DFT results

GGA-PBEsol run on TaNbW2Mo2 (No. 38), (100) in-plane biaxial strain of -0.8% finished: D(E) averaged from about 0.2 eV below to about 0.2 eV above E_F = 0.474 states/eV per atom, E(ε) − E(0) = 3.349 meV per atom, mean in-plane normal stress in the tension-positive convention = -4.002 GPa
PET-OMat-S (machine-learned potential) run on SnGe4C (No. 156) finished: volume per atom = 22 Å3/atom
GGA-PBE run on InAl3P2As2 (No. 25), lattice parameters set to GaAl3P2As2 values finished: average nearest-neighbor distance = 2.402 Å, average distance from the In site to its 4 nearest neighbors = 2.545 Å
SCAN run on MnBiS2Cl (C2/m) finished: directionally averaged hole effective mass (harmonic mean) = 0.609 m_0, highest spin moment of any atom = 4.478 μ_B